DFT results

Task: estimate the r2SCAN result for orthorhombic NiIrSn₂ (No. 58).
Answer: interband imaginary permittivity ε″ at 0.5 eV 75, interband imaginary permittivity ε″ at 0.75 eV 31, interband imaginary permittivity ε″ at 1 eV 27, interband imaginary permittivity ε″ at 1.25 eV 23, interband imaginary permittivity ε″ at 1.5 eV 20 and interband imaginary permittivity ε″ at 2 eV 13

Q: What does r2SCAN give for Ag4Zn4Ga (I4/mmm)?
A: The interband imaginary permittivity ε″ at 3 eV is 7.0 and the interband imaginary permittivity ε″ at 5 eV is 2.9.

Q: What does r2SCAN give for hexagonal Zr₆IrBi₂ (No. 189)?
A: The interband imaginary permittivity ε″ at 3 eV is 13 and the interband imaginary permittivity ε″ at 5 eV is 11.

Q: What does r2SCAN give for hexagonal Mo₄ZnAlC₂ (No. 187)?
A: The interband imaginary permittivity ε″ at 3 eV is 16 and the interband imaginary permittivity ε″ at 5 eV is 7.7.

Task: estimate the r2SCAN result for tetragonal Ba₂Pd₄ZnSn₃ (No. 115).
Answer: interband imaginary permittivity ε″ at 0.5 eV 73, interband imaginary permittivity ε″ at 0.75 eV 48, interband imaginary permittivity ε″ at 1 eV 31, interband imaginary permittivity ε″ at 1.25 eV 21, interband imaginary permittivity ε″ at 1.5 eV 17 and interband imaginary permittivity ε″ at 2 eV 12

Task: estimate the r2SCAN result for Mg4PtAg3 (P4/mmm).
Answer: interband imaginary permittivity ε″ at 3 eV 5.2 and interband imaginary permittivity ε″ at 5 eV 3.7

Task: estimate the r2SCAN result for monoclinic Zr₃Zn₄Sn₂ (No. 12).
Answer: interband imaginary permittivity ε″ at 0.5 eV 52, interband imaginary permittivity ε″ at 0.75 eV 40, interband imaginary permittivity ε″ at 1 eV 32, interband imaginary permittivity ε″ at 1.25 eV 25, interband imaginary permittivity ε″ at 1.5 eV 23 and interband imaginary permittivity ε″ at 2 eV 18

Task: estimate the r2SCAN result for tetragonal Zr₂PdBe₂ (No. 127).
Answer: interband imaginary permittivity ε″ at 3 eV 11 and interband imaginary permittivity ε″ at 5 eV 8.7

Task: estimate the r2SCAN result for hexagonal Zr₃RhPd₂Al₃ (No. 189).
Answer: interband imaginary permittivity ε″ at 3 eV 14 and interband imaginary permittivity ε″ at 5 eV 9.4

Q: What does r2SCAN give for tetragonal WPd₆Au (No. 123)?
A: The interband imaginary permittivity ε″ at 3 eV is 20 and the interband imaginary permittivity ε″ at 5 eV is 6.2.

Q: What does r2SCAN give for SrCaPd2As2 (P-3m1)?
A: The interband imaginary permittivity ε″ at 3 eV is 7.0 and the interband imaginary permittivity ε″ at 5 eV is 6.0.

Q: What does r2SCAN give for tetragonal GdAg₂ (No. 139)?
A: The interband imaginary permittivity ε″ at 0.5 eV is 25, the interband imaginary permittivity ε″ at 0.75 eV is 15, the interband imaginary permittivity ε″ at 1 eV is 16, the interband imaginary permittivity ε″ at 1.25 eV is 19, the interband imaginary permittivity ε″ at 1.5 eV is 21 and the interband imaginary permittivity ε″ at 2 eV is 18.

Task: estimate the r2SCAN result for monoclinic Zr₆C₂O₃N (No. 12).
Answer: interband imaginary permittivity ε″ at 3 eV 4.4 and interband imaginary permittivity ε″ at 5 eV 2.9

Q: What does r2SCAN give for BaLa2Mg2In2 (R-3m)?
A: The interband imaginary permittivity ε″ at 3 eV is 8.7 and the interband imaginary permittivity ε″ at 5 eV is 4.7.

Task: estimate the r2SCAN result for hexagonal HfNiAl (No. 189).
Answer: interband imaginary permittivity ε″ at 0.5 eV 7.3, interband imaginary permittivity ε″ at 0.75 eV 31, interband imaginary permittivity ε″ at 1 eV 31, interband imaginary permittivity ε″ at 1.25 eV 29, interband imaginary permittivity ε″ at 1.5 eV 32 and interband imaginary permittivity ε″ at 2 eV 30

Q: What does r²SCAN+rVV10 give for Au5Bi6 (C2/m)?
A: The interband imaginary permittivity ε″ at 3 eV is 12 and the interband imaginary permittivity ε″ at 5 eV is 5.1.